Calculated properties

We ran r2SCAN+rVV10 on Ni2AgZn (P4/mmm) and found that its density of electronic states g(E) within roughly 0.2 eV on either side of the Fermi level is 0.396 states/eV per atom and its average Fermi velocity is 5.038 10⁵ m/s.